We ran r2SCAN+rVV10 on GdPdBi (F-43m) and found that its Gd spin moment magnitude (with SOC) is 7.04 Bohr magnetons.
When BiCmTe$_{3}$ (R3m, no. 160) is calculated with r2SCAN+rVV10, the size of the spin moment μ$_{S}$ per curium atom with spin-orbit interaction included is 6.67 Bohr magnetons and the total spin magnetization with SOC is 6.84 μB per formula unit.
When NiPt$_{8}$Ga$_{2}$ (C2/m, no. 12) is calculated with r2SCAN, the Ni spin moment magnitude (with SOC) is 0.87 Bohr magnetons and the total spin magnetization with SOC is 1.11 μB per formula unit.
We ran r2SCAN+U+rVV10 on V2IBr3 (C2/m) and found that its V spin moment magnitude (with SOC) is 2.57 Bohr magnetons.